LAK on r2SCAN geometries run on amorphous phase of InGaZnO4 (3 K/ps quench), O atom (bonded to 2 In, 1 Ga and 1 Zn; 2.95 Å from the defect) at an O vacancy holding one H (charge +1; as H on metal; the missing O was bonded to 2 In, 1 Ga and 1 Zn; nearest metals In at 2.1 Å, Zn at 2.2 Å, Ga at 2.2 Å, In at 2.8 Å and Ga at 3.3 Å) (remark: such values missed their lab check; a learned potential made the glass; includes a lasting rearrangement of the glass) finished: ¹⁷O quadrupolar coupling constant C_Q = 3.20 MHz
DD-r2SCAN run on rutile SnO2 (P42/mnm), Y on Sn's site, in its lowest form at each charge (remark: the supercell may bias an open shell's anisotropy; not checked against measurements) finished: algebraically smallest eigenvalue of Pij, the elastic dipole tensor, in the +1 charge state with EF at the valence-band edge (positive if the crystal expands) = 7.1 eV, second-largest principal value of the elastic dipole tensor Pij at q = +1 with the Fermi level at the valence band edge (positive sign for expansion) = 20.2 eV, largest eigenvalue of the defect force-dipole tensor at charge +1, with the Fermi level at the valence band edge (positive when the defect expands the lattice) = 22.9 eV
DFT (r2SCAN) run on a-Ga-Zn-O (Ga:Zn = 5:1) containing an H_i defect, charge -1, with H bonded to Zn at 1.68 Å, Ga at 1.73 Å, and 2.53 Å from the nearest O (remark: a learned potential made the glass; this method's wavenumbers just missed their lab check) finished: top harmonic frequency among the H vibrations = 1464 cm^-1, Bader charge of H = -0.46 e
optB88-vdW//rev-vdW-DF2 run on the reaction CHCHCHCCCHO* → CCHCHCCCHO* + H* on Ir(211) (remark: the same calculation in rev-vdW-DF2 missed its lab check) finished: transition-state energy relative to the adsorbed reactant = 0.61 eV
DFT (r2SCAN) run on amorphous In-Ga-Zn-O (In:Ga:Zn = 2:1:1), O atom (bonded to 2 In and 2 Ga; 3.54 Å from the defect) at interstitial H (charge -1; as a hydroxyl; nearest metals Ga at 2.4 Å, Zn at 2.5 Å, In at 2.6 Å, Zn at 2.7 Å and Ga at 3.1 Å) (remark: not checked against measurements; a learned potential made the glass; metals trap two of the electrons, and in HSE06 such forms are almost never as stable as charge +1; includes a lasting rearrangement of the glass; without the cell's charged background, about 0.2 eV higher per unit of positive charge; with the core hole its sign may differ) finished: initial-state O 1s core-level shift (CLS) from the mean O binding energy in the defect-free film = 0.37 eV, initial-state O 1s core-level binding energy shift relative to the same atom in the defect-free structure = 0.08 eV
r2SCAN+rVV10 run on a free-standing (001) film of 4 cation layers cut from polar orthorhombic (Pca21) Hf0.5Zr0.5O2, polar axis c, Hf and Zr in alternate planes, with 2 × (O replaced by 2 F) on each face per 26 Å² cell, faces named by its polarization as cut (remark: not checked against measurements; the film left that phase as it relaxed, and what it became depends on the search; rough, as the bare film leaves this phase) finished: total-energy change per oxygen atom of the bare film replaced by 2 F, with uptake of HF and release of H2O (exothermic if negative) = -2.664 eV
scalar-relativistic PBE0 run on nitrogen–magnesium neutral-atom pair in isolation, lowest electronic state found, relative to the separate atoms (remark: not checked against measurements) finished: two-body interaction energy at 0.7 Å separation = 81.57 eV, two-body interaction energy at 0.8 Å separation = 52.34 eV, two-body interaction energy at 0.9 Å separation = 35.16 eV, two-body interaction energy at 1 Å separation = 24.04 eV, two-body interaction energy at 1.1 Å separation = 16.26 eV, two-body interaction energy at 1.2 Å separation = 10.68 eV
ωB97M-V//ωB97X-D3(BJ) run on gas-phase dissociative ionization e⁻ + W(tBu)F5 → W(tBu)F4⁺ + F + 2 e⁻ (remark: not checked against measurements) finished: reaction threshold energy from thermochemistry at 0 K = 12.11 eV
B3LYP-D4/C-PCM with 12 explicit outer waters run on [TiF(H2O)5]3+ in water, octahedral, singlet finished: mean distance from titanium to the coordinated fluorine atoms = 1.793 Å, mean Ti–O(H2O) bond length = 1.983 Å, number of solute–outer water hydrogen bonds with the solute as donor = 10, total number of HBs accepted from the outer solvating waters = 0.00
transition-state theory on r2SCAN+rVV10 run on fully OH-covered 4H-SiC(0001) with one OH on each top Si site, reaction O-H* + MoO2Cl2 → O-MoOCl2(OH)*, 0.98 nm² cell, gas at 10 Pa (remark: this method missed its lab check on sticking probabilities; a higher saddle may lie on the way; a lower path may exist; an unconfirmed saddle; on the hexagonally stacked one of this polytype's two terraces; the product can fall back, so it assumes a further step that takes 1 s; with estimated vibrations) finished: log10 of the site-normalized net reaction rate in s⁻¹ at 150 °C, with competing channels neglected = -14.8, log10 of the site-normalized net reaction rate in s⁻¹ at 250 °C, with competing channels neglected = -13.1, log10 of the site-normalized net reaction rate in s⁻¹ at 350 °C, with competing channels neglected = -13.4, log10 of the site-normalized net reaction rate in s⁻¹ at 450 °C, with competing channels neglected = -13.6
r2SCAN+rVV10 run on imidazole adsorbed on Si(100)-(2×1), with one Cl on each dimer atom, coverage 0.85 per nm², intact (remark: not checked against measurements; a bond of the surface opens) finished: E_slab+ads − E_slab − E_ads,free = -0.51 eV
r2SCAN+rVV10//rev-vdW-DF2 run on the reaction CH2OH* → HCHO* + H* on Mo(111) (remark: not checked against measurements) finished: reaction energy E_rxn, non-interacting separate adsorbates = -0.98 eV
scalar-relativistic LDA run on an isolated pair of neutral Si and Pb atoms, lowest electronic state found, head-on collision, by centre-of-mass energy (remark: not checked against measurements) finished: r_min(E = 300 eV) = 0.832 Å, r_min(E = 1000 eV) = 0.590 Å, r_min(E = 3000 eV) = 0.4108 Å
ωB97M-V/SMD//B3LYP-D4 run on aqueous Si(GeH3)2(OH)-GeH3 + HF2⁻ reaction (Si–Ge cleavage, SiGe cluster model), 3 further explicit waters, etchant at 1 mol/L, associative path (remark: this method missed its lab check) finished: relative Gibbs energy of the pre-reactive complex (25 °C, separated reactants as zero) = 19.2 kJ/mol, first transition-state Gibbs energy referenced to infinitely separated reactants (silicon–fluorine bond formation and 2 hydrogen transfers, 25 °C) = 54.1 kJ/mol, Gibbs free energy of the first intermediate (adduct) relative to the separated reactants at 25 °C = 41.9 kJ/mol, Gibbs energy at 25 °C of the second transition state, where the silicon–germanium bond breaks, referenced to infinitely separated reactants = 52.7 kJ/mol, Gibbs free energy change ΔG from the free reactants to the 3rd intermediate (bond broken, central atom bearing a new group) at 25 °C = 63.0 kJ/mol, Gibbs free energy of the fourth transition state (H transfer) relative to the separated reactants at 25 °C = 66.0 kJ/mol
DFT (r2SCAN) run on interstitial O in amorphous In-Ga-Zn oxide (In:Ga:Zn = 1:2:1), at a site where it rests at charge 0 as a peroxide ion, with O bonded to Zn at 2.03 Å, In at 2.17 Å, and O bonded to In at 2.18 Å, In at 2.25 Å, In at 2.52 Å, Fermi level at the conduction band minimum, against ½O2 (remark: a learned potential made the glass; not checked against measurements, and a related check on crystals missed; a single hole may be bound too weakly; one site in one model) finished: defect formation energy, q = -1 = -0.57 eV
rev-vdW-DF2//r2SCAN+rVV10 run on bare W(110) surface, reaction [C5H4N]* + Hf(NMe2)4 → NMe2* + [C5H4N]Hf(NMe2)3* (Hf(NMe2)4 = tetrakis(dimethylamido)hafnium) at a full inhibitor layer of pyridine (bound by pyridine → C5H4N* + ½ H2; 4.7 per nm²), less one molecule per cell,, 1.48 nm² cell (remark: not checked against measurements; from a constrained structure, not a true saddle; the true top may be higher) finished: transition-state energy relative to the separated reactants = 0.69 eV, Ea from the adsorbed state = 1.61 eV